r2SCAN run on Cu2CaF9 (01-11) in P321, No. 150, half a plane of F termination above F and F (remark: The work function lies outside the usual range, so it may be wrong; The electron affinity lies outside the usual range, so it may be wrong) finished: E_vac − EF = 9.11 eV